We ran BEEF-vdW on the (110) face of Sc-Pd-Zn compound Sc$_{5}$Pd$_{4}$Zn (P4/mmm) (9.2 Å slab) and found that its electron work function is 3.7 eV.

When the (010) face of Mg-Pt-Pd compound MgPtPd$_{4}$ (Cmmm) (17.4 Å slab) is calculated with DFT (PBEsol), the electron work function is 5.1 eV.